DFT results

Formula & Symmetry & Case & Method & Workfunction [eV] \\
\hline
HfZrAg & P4/mmm & (110) surface, 6.8 Å film & DFT-LDA & 3.45 \\
Ta$_5$Te$_2$ & - & two-dimensional crystal & optB88-vdW & 3.93 \\